## amorphous HfO2 with 6.7 OH per nm², then modified (OH replaced by Cl: 1.7 per nm²), recoil ejection of Cl from the surface, kick along the outward normal to the Cl atom, which has 2 Cl-Hf bonds to the surface and lies 2.32 Å below the highest atom, 1.19 nm² cell at 0 K, one trajectory after a recoil of 6.859 eV
r2SCAN molecular dynamics results
remark: a learned potential made the glass
out-of-plane kinetic energy of the chlorine atom at 8.74 fs: 6.40 eV
out-of-plane kinetic energy of the chlorine atom at 17.74 fs: 5.62 eV
out-of-plane kinetic energy of the chlorine atom at 26.74 fs: 4.89 eV
out-of-plane kinetic energy of the chlorine atom at 37.24 fs: 4.19 eV
out-of-plane kinetic energy of the chlorine atom at 47.74 fs: 3.64 eV
out-of-plane kinetic energy of the chlorine atom at 59.74 fs: 3.16 eV